r²SCAN+rVV10 run on bare (111) face of copper, reaction Ru(EtCp)2 → C14H17Ru* + H* (by C-H scission; Ru(EtCp)2 = bis(ethylcyclopentadienyl)ruthenium) at a full inhibitor layer of butyl(dimethylamino)dimethylsilane (bound by SiMe2(nBu)(NMe2) → SiC8H20N* + ½ H2; 1.3 per nm²), surface cell area 1.48 nm² (remark: an unconfirmed saddle) finished: C–H distance between the reacting atoms in the transition state = 1.76 Å, H–Cu distance between the reacting atoms in the transition state = 1.58 Å, C–Cu distance between the reacting atoms in the transition state = 2.00 Å
r²SCAN+rVV10 run on bare (0001) face of ruthenium, reaction CCTBA → C12H9Co2O6* + H* (by C-H scission; CCTBA = dicobalt hexacarbonyl tert-butylacetylene) at a full inhibitor layer of aniline (bound by aniline → C6H6N* + ½ H2; 1.9 per nm²), surface cell area 1.57 nm² (remark: other bonds change too; the inhibitors move aside, over an unknown barrier) finished: C–H distance between the reacting atoms in the transition state = 1.42 Å, H–Ru distance between the reacting atoms in the transition state = 1.65 Å, C–Ru distance between the reacting atoms in the transition state = 2.17 Å
r²SCAN+rVV10 run on bare W(110), reaction Hf(NMe2)4 → C8H23HfN4* + H* (by C-H scission; Hf(NMe2)4 = tetrakis(dimethylamido)hafnium) at a full inhibitor layer of butanethiol (bound by BuSH → C4H9S* + ½ H2; 6.1 per nm²), less one molecule per cell,, 1.48 nm² cell (remark: an unconfirmed saddle; the reference layer relaxed to a lower form) finished: C–H distance between the reacting atoms in the transition state = 1.94 Å, H–W distance between the reacting atoms in the transition state = 1.96 Å, C–W distance between the reacting atoms in the transition state = 3.80 Å